First-principles data

Q: What does DFT-PBEsol give for a neutral O vacancy (site 2 of 4) in TiRu3O8 in P2/m (48-atom cell)?
A: The average DOS within approximately ±0.4 eV of the Fermi level is 0.603 states/eV per atom.

Task: estimate the mBEEF result for CaY2HfAs4 in P2/m.
Answer: average DOS within approximately ±0.4 eV of the Fermi level 0.123 states/eV per atom

Q: What does OFR2 give for Ta4NbCN4 in P3m1?
A: The average DOS within approximately ±0.4 eV of the Fermi level is 0.318 states/eV per atom.

Q: What does GAM give for Zr4PtSi in P4/mcc?
A: The average DOS within approximately ±0.4 eV of the Fermi level is 0.963 states/eV per atom.

Task: estimate the DFT-HSE06 result for La2Cu4GeSbP2 in I2_12_12_1.
Answer: average DOS within approximately ±0.4 eV of the Fermi level 0.131 states/eV per atom and mixing energy relative to La2Cu4GeSb3 and La2Cu4GeP3 in the P-4m2 structure 7.668 meV atom⁻¹

Task: estimate the DFT-PBEsol result for Cd replacing In (CdIn) in Mg5Zn2In in Fmmm (sublattice concentration 1/4).
Answer: average DOS within approximately ±0.4 eV of the Fermi level 0.364 states/eV per atom

Q: What does r2SCAN+rVV10 give for Ni6In2C in P4/mmm?
A: The average DOS within approximately ±0.4 eV of the Fermi level is 0.615 states/eV per atom.

Task: estimate the DFT-HSE06 result for a neutral W antisite on the Mo site (WMo) (site 2 of 8) in WMo9Ge4Si2 in P1 (supercell of 32 atoms).
Answer: average DOS within approximately ±0.4 eV of the Fermi level 0.474 states/eV per atom

Q: What does DFT-PBEsol give for Sc replacing Nb (Sc_Nb) in VNb2TaO8 in P2/m (sublattice concentration 1/4) (remark: doubtful: the cell isn't fully relaxed)?
A: The average DOS within approximately ±0.4 eV of the Fermi level is 0.392 states/eV per atom, the near-EF spin polarization is 38.24 %, the net magnetic moment of the simulation cell (spin only) is 4.484 μ_B and the maximum local spin moment is 1.481 μ_B.

Task: estimate the r2SCAN+D3(BJ) result for Si replacing Ti (SiTi) (12-fold site) in Ti5Se4 in I4/m (sublattice concentration 1/15).
Answer: average DOS within approximately ±0.4 eV of the Fermi level 0.645 states/eV per atom

Task: estimate the DFT (LDA) result for a neutral Sc vacancy defect (VSc) (14-fold site) in Mg5Sc3 in Cmmm (supercell of 32 atoms).
Answer: average DOS within approximately ±0.4 eV of the Fermi level 0.880 states/eV per atom

Q: What does DFT-PBEsol give for Hf5Rh4Cu in P4/mmm?
A: The average DOS within approximately ±0.4 eV of the Fermi level is 0.794 states/eV per atom.

Q: What does optB88-vdW give for Nb14WMn in P4/mmm?
A: The average DOS within approximately ±0.4 eV of the Fermi level is 1.227 states/eV per atom.

Q: What does DFT-PBEsol give for Zr3US4Se4 in Pm?
A: The average DOS within approximately ±0.4 eV of the Fermi level is 0.617 states/eV per atom, the near-EF spin polarization is 80.93 %, the maximum local spin moment is 1.651 μ_B and the mixing energy relative to USSe and ZrSSe in the Pnma structure is 30.73 meV atom⁻¹.

Task: estimate the DFT (LDA) result for a neutral Sb vacancy defect (VSb) in Sr4Sb3 in I-43d (supercell of 28 atoms).
Answer: average DOS within approximately ±0.4 eV of the Fermi level 0.412 states/eV per atom

Task: estimate the DFT-r2SCAN result for Cl replacing N (ClN) (site 2 of 2) in Al8C3N4 in R-3m (sublattice concentration 1/12).
Answer: average DOS within approximately ±0.4 eV of the Fermi level 0.101 states/eV per atom